formula, symmetry, case, method, remark, result
orthorhombic Hf2TiV6Mn3, "Immm, #71", -, r2SCAN, -, density 8.626 g/cm³; mean distance to the nearest neighbour 2.517 Å; lattice constant a 4.266 Å; lattice constant b 8.787 Å; lattice constant c 8.989 Å; mean distance from Ti to its 14 nearest neighbours 2.783 Å
monoclinic Sn3Si5GeC3, "Cm, #8", +1.5% biaxial strain in the (001) plane, HISS+SOC, -, "theoretical smallest direct gap 0.593 eV; energy relative to the unstrained cell 6.939 meV/atom; mean in-plane stress, positive in tension 4.045 GPa"
tetragonal Ca2SSe, "P-4m2, #115", -, mBEEF, -, volume 34 Å³/atom
triclinic Mg3Zn3S2Te4, "P1, #1", -, HSE06, -, mean distance from Mg to its 4 nearest neighbours 2.688 Å
monoclinic Rb2Li2SnO4, "C2/m, #12", -, TM, -, formation energy -1.8 eV/atom
tetragonal Y2CoNiB2N2, "P-4m2, #115", -, r2SCAN, -, density of states within about 0.2 eV of the Fermi level 0.352 states/eV per atom
orthorhombic LaScIn2N4, "Cmmm, #65", -, PBEsol, -, volume 14 Å³/atom
orthorhombic Hg4S2SeTe, "Amm2, #38", -, TASK, -, theoretical band gap 0.0 eV
rhombohedral Ga5N2AsSb2, "R3m, #160", -, LDA, -, density of states within about 0.2 eV of the Fermi level 0.173 states/eV per atom
rhombohedral Rb2SrSe2O8, "R-3m, #166", -, MS1, -, volume 17 Å³/atom
rhombohedral Y2Sc3N5, "R3m, #160", -, PBEsol, -, volume 16 Å³/atom
antiperovskite La3InN, -, -, HSE06, doubtful: it includes the strain energy of another functional's geometry, formation energy -1.0 eV/atom
In2Al3P2As3, R3m, -, LDA, -, volume 24 Å³/atom
2H-SnS2, -, -1.5% biaxial strain in the (0001) plane, rev-vdW-DF2, -, volume 23 Å³/atom
tetragonal Ir2PdGa3, "P4/mmm, #123", +3% shear strain between [100] and [001], HSE06, -, lowest optical phonon at the zone centre (negative if imaginary) 44.16 cm⁻¹
hexagonal NiSn, "P63/mmc, #194", on the lattice of AuSn, PBEsol, without LO-TO splitting, highest zone-center phonon 88 cm-1
trigonal ZrTaSnS6, "P3m1, #156", at 2 GPa, r2SCAN+rVV10, -, theoretical band gap 0.0 eV
Au2Sc2SeS3, Cm, -, WC, doubtful: it includes the strain energy of another functional's geometry, formation energy -1.0 eV/atom
monoclinic Ba2V3O9, "P21, #4", "+2.25% uniaxial strain along [001], other dimensions held", PET-OMat-S (machine-learned potential), without LO-TO splitting, highest zone-center phonon 883 cm-1
hexagonal RbCdP, "P63/mmc, #194", -, PBEsol, -, bulk modulus 33 GPa
hexagonal Pt2B, "P63/mmc, #194", +1.5% biaxial strain in the (0001) plane, r2SCAN, -, volume 13 Å³/atom
orthorhombic Rb2LiBi, "Cmcm, #63", -, WC, -, volume 40 Å³/atom
Al2B5N6P, R3m, -, GFN1-xTB (tight binding), -, density of states within about 0.4 eV of the Fermi level 0.062 states/eV per atom
orthorhombic Rb2PtSe2, "Immm, #71", -, PBEsol, -, volume 29 Å³/atom
orthorhombic In2S, "Cmcm, #63", -4.5% biaxial strain in the (001) plane, HSE06, -, "density of states within about 0.2 eV of the Fermi level 0.170 states/eV per atom; energy relative to the unstrained cell 46.52 meV/atom; mean in-plane stress, positive in tension -7.547 GPa"
tetragonal Ni2CuIn, "P4/mmm, #123", on the lattice of Pd2CuIn, PBEsol, -, density of states within about 0.2 eV of the Fermi level 0.430 states/eV per atom; mean Fermi velocity 3.617 10⁵ m/s; largest spin moment on one atom 0.000 μB; Drude plasma energy (mean over directions) 3.870 eV; Drude plasma energy (in the basal plane) 3.329 eV; Drude plasma energy (along c) 4.770 eV
tetragonal Ru2TiCN2, "I4/mmm, #139", on the lattice of Hf2TiCN2, r2SCAN, -, density of states within about 0.2 eV of the Fermi level 0.771 states/eV per atom; spin polarisation near the Fermi level -65.17 %; largest spin moment on one atom 1.131 μB
NaCl-type SrO, -, +1.2% shear strain between [001] and [110], N12, -, energy relative to the unstrained cell 0.425 meV/atom; shear stress 0.681 GPa
tetragonal ZnInAlS4, "I-4, #82", -, HSE06, -, volume 23 Å³/atom
tetragonal Si5C, "I-4m2, #119", at 2.5 GPa, GFN1-xTB (tight binding), -, volume 17 Å³/atom
tetragonal K2AgSbO4, "I-4, #82", +1% biaxial strain in the (001) plane, r2SCAN+SOC, -, volume 18 Å³/atom
tetragonal Mg6CdZnSe8, "P4/mmm, #123", -, MACE-MPA-0 (machine-learned potential), -, bulk modulus 64 GPa